Crystal  Symmetry  System  Functional  Remark  Result
c-boron monoarsenide  -  cobalt interstitial (Co$_\text{i}$), charge +1, 2 unpaired electrons  HSE06  from a small supercell, whose images affect the defect strongly  Co self-force constant (same in all directions) 10.2 eV/Å²
C  Fd-3m  Co on C's site, charge -2, 3 unpaired electrons  PBEsol  its small supercell probably lowers the symmetry; from a small supercell, whose images affect the defect strongly  on-site spring constant k$_{min}$ of cobalt in the most compliant direction 37.7 eV/Å²; on-site force constant of Co along the intermediate principal axis 37.7 eV/Å²; Co self-force constant along the stiffest principal axis 38.2 eV/Å²